Computed values

scalar-relativistic r2SCAN run on pair of neutral Pd and Ag atoms in vacuum, lowest electronic state found, head-on collision, by centre-of-mass energy (remark: not checked against measurements) finished: minimum internuclear distance at a collision energy of 1000 eV = 0.701 Å, minimum internuclear distance at a collision energy of 3000 eV = 0.505 Å
r2SCAN+rVV10 run on Sr in place of Hf at the 180° domain wall on (010) in polar orthorhombic (Pca21) HfO2, with the tetragonal pattern reversed and the polar layers in register, which is locally Pbca, charge -2, defect at (0, 0, 0) of the non-polar parent's cell, one defect per 106 Å² of wall finished: shortest bond distance around Sr at the energetically preferred domain-wall site = 2.26 Å, Sr Bader charge at the energetically favored wall site = 1.58 e, shortest Sr bond length in the preferred domain = 2.25 Å, Bader charge of Sr in its preferred domain = 1.58 e
scalar-relativistic CCSD(T) run on pair of neutral K and Ge atoms in vacuum, lowest electronic state found, relative to the separate atoms (remark: not checked against measurements) finished: potential energy of interaction with the atoms 0.5 Å apart = 1158.2 eV, potential energy of interaction with the atoms 0.6 Å apart = 627.1 eV, potential energy of interaction with the atoms 0.7 Å apart = 371.4 eV, potential energy of interaction with the atoms 0.8 Å apart = 237.1 eV, potential energy of interaction with the atoms 0.9 Å apart = 157.7 eV, potential energy of interaction with the atoms 1 Å apart = 106.2 eV
DD-r2SCAN run on beta-Ga₂O₃, oxygen self-interstitial (Oᵢ), in its lowest form at each charge (remark: not checked against measurements) finished: (+/0) charge transition level above the VBM = 2.10 eV, pressure coefficient of ε(+1/0) − EV = -5 meV/GPa, pressure coefficient of EC − ε(+1/0) = 49 meV/GPa
B2GP-PLYP-D3(BJ)//ωB97X-D3(BJ) run on gas-phase ion-pair formation e⁻ + BH2(NMe3) → BH(NMe3)⁺ + H⁻ + e⁻ (remark: not checked against measurements) finished: thermodynamic threshold energy at 0 K = 9.12 eV
r2SCAN run on Sn at the coincidence-site interface formed by joining Cu(111) to Ti(0001), substituting on the most open Cu site, one solute atom per 0.66 nm², matched at 4:3 surface cells, rotated by 30°, Ti strained by -0.6% and -0.6% (remark: not checked against measurements; an idealized interface, with no sites tried inside the Ti) finished: solute binding energy relative to a substitutional site in bulk Cu, negative if bound = -0.25 eV
ωB97M-V//ωB97X-D3(BJ) run on the gas-phase dissociative ionization e⁻ + HfH3(SH) → HfH2(SH)⁺ + H + 2 e⁻ (remark: not checked against measurements) finished: thermodynamic threshold energy at 0 K = 10.50 eV
rev-vdW-DF2 run on CN adsorbed on Ru(10-15) finished: shortest C-Ru distance (adsorbate C, surface Ru) = 2.06 Å, shortest N-Ru distance (adsorbate N, surface Ru) = 2.06 Å, C–N bond length in the adsorbate = 1.31 Å
r2SCAN+rVV10 run on wurtzite Al₀.₆₇Sc₀.₃₃N in which Ca replaces 8.33% of the cations and O replaces 8.33% of the anions, stress-free, one quasi-random Al28Sc16Ca4N44O4 cell, single domain (remark: this method missed its lab check) finished: piezoelectric strain constant d33 = 24.3 pm/V, piezoelectric strain constant d31 = -9.3 pm/V, piezoelectric strain constant d15 = -3.5 pm/V, d33,f (clamped film, along c) = 12.11 pm/V
r2SCAN + Boltzmann transport with a constant mean free path run on intermetallic Cu₂HfIn (#225), r2SCAN structure (remark: this method missed its lab check) finished: 1/(e·abs(mean RH)) at 295 K = 2.44 ×10²² cm⁻³, μH/λ at 295 K (mean free path λ in nm) = 2.04 cm²/(V s)
r2SCAN+rVV10 run on free-standing (001)-oriented anatase TiO₂ film (I41/amd, 6 cation layers thick), 2×2 cell, with 3 × (O replaced by NH) on each face per 57 Å² cell (remark: not checked against measurements) finished: avg. M–NH bond length (surface NH, bound to 2 cations) = 2.06 Å, avg. NH Bader charge (at the surface, bound to 2 cations) = -1.03 e, avg. M–NH₂ bond length (surface NH₂, bound to 2 cations) = 2.22 Å, avg. NH₂ Bader charge (at the surface, bound to 2 cations) = -0.57 e, mean bond distance from surface O to its 2 nearest-neighbor cations = 1.89 Å, average Bader charge on surface O atoms bonded to 2 cations = -1.16 e
r2SCAN run on SiGe (F-43m) with Ga on 0.926% of the Ge sites (2.2×10²⁰ cm⁻³), ordered alloy, periodic array of neutral dopants, at the undoped r2SCAN lattice (remark: the same calculation in HSE06 missed its lab check) finished: SOC correction to m*_opt for the undoped host with rigid bands filled to the same hole density = 18 %
r2SCAN run on non-crystalline In–Ga–Zn oxide with [In]:[Ga]:[Zn] = 2:2:1, O atom (bonded to 1 In, 2 Ga and 1 Zn; 3.13 Å from the defect) at interstitial H (charge -1; as H on metal; nearest metals In at 1.9 Å, In at 2.0 Å, Zn at 2.5 Å, Ga at 2.7 Å and Zn at 3.1 Å) (remark: not checked against measurements; a learned potential made the glass; usually not the lowest form at this charge; includes a lasting rearrangement of the glass; without the cell's charged background, about 0.2 eV higher per unit of positive charge; with the core hole its sign may differ) finished: initial-state ΔBE(O 1s) vs. the O mean in the defect-free film = 0.93 eV, O 1s binding energy shift without final-state effects, relative to the same atom in the absence of the defect = 0.26 eV
RPBE on rescaled rev-vdW-DF2 geometries run on subsurface P_i in Al(111), 2.0 P atoms/nm², most stable site 2.15 to 4.3 Å deep (remark: the same calculation in rev-vdW-DF2 missed its lab check on pure metals; a host atom moved far off its site; metastable, as a structure with a displaced host atom lies lower) finished: P absorption energy E_abs referenced to gas-phase PH₃ − 3/2 H₂ (negative values are exothermic) = 1.53 eV, energy referenced to phosphorus adsorbed on the surface = 2.22 eV
r2SCAN ΔSCF on r2SCAN+rVV10 geometries run on bare non-crystalline InGaZnO₄, F atom (bonded to Ga of the surface; F-surface Ga 1.75 Å) of reacted NF3 (split into NO (with O from the slab, on O), F (on In and Zn) and 2 × F (on Ga)), coverage 0.86 per nm² (remark: not checked against measurements; one small patch, and a learned potential made the glass; other products may be lower) finished: F 1s binding energy shift relative to F bonded to N in gas-phase NF₃ = -4.83 eV, ΔBE_initial(F 1s) vs. F bonded to N in NF₃(g) = -3.27 eV, F 1s final-state shift (screening part only) vs. N-bonded F in NF₃(g) = -1.56 eV
DD-r2SCAN run on β-Si₃N₄, carbon–hydrogen complex (C_Si–Hᵢ), net spin 1 μB at charge -2 and 0 μB at charge -3, in a metastable form at charge -2 (remark: one charge is never the lowest (negative U); such values missed their lab check) finished: structural relaxation energy of the q = -2 state from the atomic positions of the q = -3 state = 2.34 eV, Huang–Rhys factor on the q = -2 potential energy surface, starting from the q = -3 structure = 55, effective harmonic phonon energy of the q = -2 potential energy curve in the -2/-3 configuration coordinate diagram = 40 meV, structural relaxation energy of the q = -3 state from the atomic positions of the q = -2 state = 2.62 eV, Huang–Rhys factor on the q = -3 potential energy surface, starting from the q = -2 structure = 40, effective harmonic phonon energy of the q = -3 potential energy curve in the -2/-3 configuration coordinate diagram = 63 meV
r2SCAN run on amorphous indium-gallium oxide (1:1 In:Ga), O atom (bonded to 3 Ga; 2.82 Å from the defect) at an O vacancy holding two H (charge +2; as one H on metal and a hydroxyl; the missing O was bonded to 1 In and 2 Ga; nearest metals Ga at 1.6 Å, In at 2.1 Å, Ga at 2.7 Å, Ga at 3.0 Å and In at 3.2 Å) (remark: such values missed their lab check; a learned potential made the glass) finished: ¹⁷O quadrupolar coupling constant C_Q = 6.19 MHz, asymmetry parameter of the nuclear quadrupole interaction = 0.48
rev-vdW-DF2 run on the reaction Ta(NH)Cl5* → Ta(HCl)NCl4* on N-terminated ε-TaN(10-11) (remark: this method puts whole depositions too far uphill) finished: surface reaction energy ΔE, each adsorbate in its own cell = 1.18 eV
one-shot HSE06 on r2SCAN+rVV10 orbitals and geometries run on unsupported (101) slab of rutile GeO₂ (space group P42/mnm) containing 3 cation layers, bare (remark: not checked against measurements; it may have no barrier to the lower form; only metastable) finished: surface energy σ (mean of both faces) = 1.59 J/m2, excess energy over the rutile-type (P42/mnm) bulk crystal = 767.2 meV per cation
r2SCAN-D4//ωB97X-D3(BJ) run on the gas-phase dissociative electron attachment e⁻ + W(CO)2(NH3) → W(CO)2⁻ + NH3 (remark: not checked against measurements) finished: thermodynamic threshold energy at 0 K = -0.20 eV
optB88-vdW//rev-vdW-DF2 run on surface reaction SiH₂F₂* → SiHF₂* + H* on the Si-terminated PtSi(011) surface (axes b < a < c) (remark: the same calculation in rev-vdW-DF2 missed its lab check) finished: activation barrier relative to the adsorbed reactant = 0.45 eV, Ea,app (from the gas-phase reactant) = 0.14 eV
RPBE run on C at the Σ5 (310)[001] symmetric tilt grain boundary in bcc Mo, 1.27 solute atoms per nm² (remark: the same calculation in r2SCAN missed its lab check) finished: solute segregation energy from its most stable site in bulk Mo to the most favourable segregation site (negative for exothermic segregation) = -2.08 eV
r2SCAN run on wurtzite GaN with Zn on 8.33% of the cation sites and Zr on 8.33% of the cation sites, stress-free, one quasi-random Ga40Zn4Zr4N48 cell (remark: not checked against measurements) finished: piezoelectrically stiffened longitudinal sound velocity along the c axis = 7.54 km s⁻¹
rev-vdW-DF2 run on WO(C₂H₄)Cl₃/W(110) (remark: a bond is so stretched that an adsorbate may be little more than its pieces; some starts fell apart, so it may be short-lived) finished: total net Bader charge summed over the adsorbate atoms = -2.41 e, adsorption-induced work function change at a coverage of one adsorbate per 1.14 nm² = -0.11 eV, upper end of the adsorbate's harmonic vibrational spectrum = 2983 cm⁻¹
scalar-relativistic LDA run on pair of neutral Ar and Ta atoms in vacuum, lowest electronic state found, relative to the separate atoms (remark: not checked against measurements) finished: potential energy of interaction with the atoms 0.3 Å apart = 7609.7 eV, potential energy of interaction with the atoms 0.35 Å apart = 5077.7 eV, potential energy of interaction with the atoms 0.4 Å apart = 3504.3 eV, potential energy of interaction with the atoms 0.45 Å apart = 2459.3 eV, potential energy of interaction with the atoms 0.5 Å apart = 1758.8 eV, potential energy of interaction with the atoms 0.6 Å apart = 964.3 eV
PBEsol on r2SCAN geometries run on TaC (Fm-3m), Mn migration by the vacancy mechanism, on C's site, paired with a vacancy of C (remark: not checked against measurements; activation energies built on it missed their lab check) finished: migration barrier in all three dimensions = 2.06 eV, highest transition-state energy among the impurity hops, referenced to the ground-state impurity–vacancy complex = 1.01 eV
RPBE//rev-vdW-DF2 run on H₂* + Br* → HBr* + H* on tetragonal WSi₂ (112), Si-terminated surface finished: transition-state energy relative to the separately adsorbed reactants = 1.15 eV
transition-state theory on r2SCAN+rVV10 run on clean Cu(111) surface, reaction Ru(EtCp)2 → C14H17Ru* + H* (by C-H scission; Ru(EtCp)2 = bis(ethylcyclopentadienyl)ruthenium) at a full inhibitor layer of butanethiol (bound by BuSH → C4H9S* + ½ H2; 6.1 per nm²), 1.48 nm² cell, gas at 10 Pa (remark: not checked against measurements; a surface atom is drawn up, over an unknown barrier; from a constrained structure, not a true saddle; with estimated vibrations) finished: Arrhenius activation energy of the reaction from the adsorbed state at 250 °C = 3.27 eV, base-10 logarithm of the Arrhenius A factor for reaction from the adsorbed precursor state in s⁻¹ at 250 °C = 13.9, common logarithm of the forward reaction rate coefficient (per second, from the adsorbed state) at 250 °C = -17.7, log10 of the reactive sticking coefficient at 250 °C = -32.7
optB88-vdW//rev-vdW-DF2 run on NH₂ adspecies on the Si termination of Mo₃Si(110) (remark: the same calculation in rev-vdW-DF2 missed its lab check) finished: formation energy referenced to gas-phase NH₃ and H₂ = -0.88 eV
transition-state theory on HSE06-D3(BJ)//r2SCAN+rVV10 run on model SiOCH: methylated a-SiO₂, 2.8 Si-CH₃ nm⁻², 1.4 OH nm⁻², reaction [CHO2]* + Ru(tmm)(CO)3 → [CHO2]Ru(tmm)(CO)2* + CO (Ru(tmm)(CO)3 = tricarbonyl(trimethylenemethane)ruthenium) at a full inhibitor layer of HCOOH (bound by HCOOH + OH* → CHO2* + H2O; 1.4 per nm²), less one molecule per cell,, 1.45 nm² cell, gas at 10 Pa (remark: not checked against measurements; from a constrained structure, not a true saddle; one patch of a glass that a learned potential made; the slab may have a lower form; with estimated vibrations) finished: common logarithm of the forward reaction rate coefficient (per second, from the adsorbed state) at 250 °C = -5.8
ωB97X-D3(BJ) run on gaseous AlCl3(NCMe)⁺, doublet, cation of: (acetonitrile)trichloroaluminium finished: Hirshfeld charge on Al = 0.53 e, lowest Hirshfeld partial charge on any Cl atom = -0.13 e, most positive stockholder (Hirshfeld) charge of any Cl atom = 0.07 e, Hirshfeld charge on the acetonitrile ligand = 0.45 e, Hirshfeld ρs(Al) = 0.01, lowest spin population on an individual chlorine atom from Hirshfeld analysis = 0.00
r2SCAN with HSE06 band edges run on ordered Hf₀.₅Zr₀.₅O₂ (#2), iron interstitial (Feᵢ), an ordered alloy (remark: a lower state may be missing; such peaks were too low in GaN) finished: vertical emission energy for radiative hole capture by the +1 state = 1.69 eV